Simulation summary

When YbRhO3 (Cmcm) is calculated with r²SCAN, the Yb 5d partial density of states at the Fermi level per eV per Yb atom is 0.027, the Yb 4f partial density of states at the Fermi level per eV per Yb atom is 1.90, the Rh 4d partial density of states at the Fermi level per eV per Rh atom is 0.52 and the O 2p partial density of states at the Fermi level per eV per O atom is 0.11.
When CsGa(SeO4)2 (C2/m) is calculated with r²SCAN shifted to the HSE06 gap, the static index of refraction (electronic only) is 1.68, the high-frequency dielectric constant ε_∞ is 2.81, the refractive index n (λ = 589 nm) is 1.70, the double refraction at long wavelengths is 0.028, the 589 nm birefringence is 0.029 and the Abbe number V_d is 51.